Calculated properties

According to r2SCAN+rVV10, KMgSbTe3 (P2_1/m) has a me* of 0.26 m_0.
At the r2SCAN+rVV10 level, ScAs3S6 (P2_1/m) shows a me* of 0.47 m_0.
At the r2SCAN+U level, TlFe(PO4)2 (I-4m2) shows a me* of 16.00 m_0.
At the r2SCAN+U+rVV10 level, MnInCl6 (C2) shows a me* of 2.90 m_0.
At the r²SCAN level, CsTa(AsO4)2 (C2/m) shows a me* of 1.10 m_0.
At the r2SCAN+rVV10 level, C17H10FN3O2 (P-1) shows a me* of 8.80 m_0.
At the r2SCAN+rVV10 level, CsSbO3 (R-3) shows a me* of 0.45 m_0.
According to r2SCAN+rVV10, Rb4Th2(P2Se6)3 (P-1) has a me* of 4.50 m_0.
According to r²SCAN, Sr2FeCrAsO3 (P4/nmm) has a me* of 1.90 m_0.
At the r²SCAN level, MgV2O6 (C2/c) shows a me* of 5.90 m_0.
According to r2SCAN+rVV10, K2NaMgBr5 (Cmc21) has a me* of 0.36 m_0.
According to r²SCAN, Ra2SrSc2O6 (I4/mmm) has a me* of 1.50 m_0.